[HSE] CuCoCl3Br (space group P1) (remark: doubtful): magnetic moment = 0.00 μB per atom
[MACE-MPA-0 (machine-learned potential)] LiHfRhGe (space group F-43m): longitudinal sound speed in the polycrystalline material = 5.195 km/s, polycrystalline shear wave velocity = 2.594 km/s, Debye temperature from elastic constants = 351.7 K